Calculated properties

Within DFT-r2SCAN, the (110) surface of AgHg2BS4 [Pmn21] (ending in BS over S) is found to have a mean of the two principal surface stresses (tension positive) of 0.1 N/m.